Computed values

## 4H-SiC (P63mc), Cl on C's site next to Ti on Si's site, 4H polytype, charge +1, spin 1, on the quasi-cubic site of C and the quasi-cubic site of Si, about Cs symmetry, nucleus: Cl with 3 Si at 2.24 to 2.57 Å and 1 Ti at 2.41 Å, part of the defect, 2.41 Å from the atom with the most spin
PBEsol on HSE06 geometries results
remark: the ground state is unsure
³⁵Cl NQCC: 14.2 MHz
net unpaired spin inside the atomic Voronoi polyhedron: 0.062 electrons

## corundum (Al2O3), Cl_O-Ca_Al pair, charge +1, spin 1/2, about C1 symmetry, nucleus: Cl with 3 Al at 2.13 to 2.24 Å and 1 Ca at 2.51 Å, part of the defect, 6.03 Å from the atom with the most spin
r²SCAN on HSE06 geometries results
³⁵Cl NQCC: 15.8 MHz
net unpaired spin inside the atomic Voronoi polyhedron: 0.004 electrons